DFT results

Within PBE0-D3(BJ)/SMD//B3LYP-D4, the aqueous cleavage of the Sn-O bond of Sn(OH)3-OIn(OH)2(H2O) (a cluster model of an oxide of In, Ga, Zn or Sn, such as IGZO or ITO) by HF with H3O⁺ (3 further explicit waters, etchant at 1 mol/L, its parts already together, a path on which the metal first binds the new group) (remark: this method missed its lab check; includes the metal's uptake of water; the metal may hold too few waters; forms with a further bridge, which can be much lower, were left out) is found to have a Gibbs energy of the reactant complex relative to the separated reactants (25 °C) of -130.2 kJ/mol, a Gibbs energy of the first transition state relative to the separated reactants (Sn-F forms, 25 °C) of -104.5 kJ/mol, a Gibbs energy of the intermediate relative to the separated reactants (with the bond whole and a new group other than water on the metal, 25 °C) of -157.1 kJ/mol, a Gibbs energy of the second transition state relative to the separated reactants (Sn-O breaks, 25 °C) of -106.1 kJ/mol and a Gibbs energy of the product complex relative to the separated reactants (25 °C) of -118.1 kJ/mol.